Calculated properties

BaFeMnP2 (I-4m2), S_P, 1 of 10 replaced by PBEsol → lattice parameter a 3.789 angstrom, cell length c 12.08 angstrom, average of the 4 shortest interatomic distances from the doping site 2.166 angstrom, relative change in volume per atom -0.577 %
MnGaGe (P4/nmm), Sc substituting for Ge, 1 in 8 by r2SCAN → lattice parameter a 4.041 angstrom, cell length c 5.971 angstrom, average of the 9 shortest interatomic distances from the doping site 2.831 angstrom, relative change in volume per atom 1.962 %